{"compound": "the aqueous half-reaction [CrOF4(OH)]⁻ + 3 H⁺ + 3 e⁻ ⇌ [CrF4(H2O)2]⁻", "method": "r2SCAN-D4/SMD//B3LYP-D4 with no outer waters", "remark": "the same calculation in ωB97M-V/SMD missed its lab check; the method's mean absolute error on like measurements is 0.26 V", "standard electrode potential relative to the standard hydrogen electrode (SHE) [V]": 1.48}
{"compound": "α-Al2O3(0001)-supported Zn_5 cluster (bare support)", "system": "minimum-energy surface-parallel geometry", "method": "r2SCAN+rVV10", "remark": "the flat form isn't level", "shortest Zn-Zn distance in the cluster [Å]": 2.48, "d_min(O_surf) [Å]": 2.09, "total Bader charge of the cluster [e]": 0.24, "Hirshfeld-partitioned net spin moment on the supported cluster [μ_B]": 0.0, "cluster adhesion energy referenced to the unrelaxed gas-phase cluster in its supported shape (positive means bound) [eV]": 3.96}